Simulation summary

* Zr4N3 (C2/m), interstitial Be: r2SCAN single-atom beryllium binding energy in the host -1.12 eV, volume occupied by a single inserted Be atom 8.3 Å^3, change in total magnetic moment of the cell on adding one Be atom 0.00 μ_B